First-principles data

Ir4Rh4Zn4AlIn3 [P-43m]; r²SCAN+SOC (remark: doubtful: it includes the strain energy of another functional's geometry); energy relative to the composition-weighted average of IrRhZnAl and IrRhZnIn in their P-43m forms 32.78 meV atom⁻¹